DFT results

Ga2CuPSe2 (space group I-4m2); r²SCAN (remark: without LO-TO splitting); ω_max(Γ): 360 cm-1
intermetallic Nb4Mo3Pt (space group Pmmm), +4.5% biaxial (001) strain at constant perpendicular cell length; HSE (remark: without LO-TO splitting); ω_max(Γ): 233 cm-1